Computed values

Within r2SCAN+rVV10, a ZnPS$_{3}$/ZrS$_{2}$ van der Waals heterostructure is found to have an interlayer binding energy of 13.7 meV/Å^2, a separation between the two sheets of 3.46 Å and an interface dipole Δ of -0.0686 eV. Experiment gives SiO2 (amorphous, fused quartz glass) a density of 2.2 g/cm³ (293 K). keatite (SiO2) (P43212) was studied in PBEsol, where its density ρ equals 2.31 g/cc and its ΔE vs. competing phases equals 9 meV per atom. 4H-zinc sulphide (partner: Ag(001), face: (1 0 0)) was studied in r2SCAN, where its work of adhesion W$_{ad}$ on Ag(001) (r2SCAN) equals 0.54 J m-2, its W$_{ad}$/W$_{coh}$ with Ag(001) (r2SCAN) equals 0.27 and its r2SCAN interface energy with Ag(001) equals 1.10 J m-2. the monoclinic HfTe$_{3}$(10$\bar{1}$)/pyrochlore-type La$_{2}$Zr$_{2}$O$_{7}$(110) interface was studied in r2SCAN+rVV10 with HSE06 band edges (remark: this method failed a lab check: a barrier's change between two metals on one substrate), where its Schottky barrier height for electrons equals 1.77 eV and its Schottky barrier height for holes equals 3.78 eV.